Simulation summary

| Crystal | Case | Functional | Remark | Energy relative to the monoclinic film [meV per formula unit] |
|---|---|---|---|---|
| antipolar orthorhombic Pbca Hf$_{0.5}$Zr$_{0.5}$O$_{2}$ with a gallium cation fraction of 6.25% and a compensating oxygen-vacancy concentration of 1.56% of O sites | in-plane lattice fixed to the polar phase's (111) plane at -2% biaxial strain, most stable orientation of this phase, one Hf$_{15}$Zr$_{15}$Ga$_{2}$O$_{63}$ special quasirandom structure | PBEsol | not checked against measurements; the monoclinic phase is strongly distorted | -1.1 |
| polar orthorhombic (Pca21) Hf$_{0.5}$Zr$_{0.5}$O$_{2}$ with Si on 6.25% of the cation sites | in-plane lattice fixed to the polar phase's (001) plane at +1% biaxial strain, most stable orientation of this phase, one Hf$_{15}$Zr$_{15}$Si$_{2}$O$_{64}$ special quasirandom structure | r2SCAN+rVV10 | not checked against measurements | 38.2 |